Simulation summary

Formula  Symmetry  Functional  Result
Ca2YZn9  R-3m  r²SCAN  mean Bader basin volume (Ca) 13.9 Å³; mean Bader basin volume (Y) 17.4 Å³; mean Bader basin volume (Zn) 18.9 Å³
SrThF6  Fm-3m  r²SCAN  mean Bader basin volume (Sr) 17.9 Å³; mean Bader basin volume (Th) 18.8 Å³; mean Bader basin volume (F) 19.1 Å³
Ti2CuZn6  Cmmm  r²SCAN  mean Bader basin volume (Ti) 12.0 Å³; mean Bader basin volume (Cu) 14.3 Å³; mean Bader basin volume (Zn) 15.5 Å³
La2CuS4  P21/c  r²SCAN  mean Bader basin volume (La) 20.7 Å³; mean Bader basin volume (Cu) 13.5 Å³; mean Bader basin volume (S) 25.1 Å³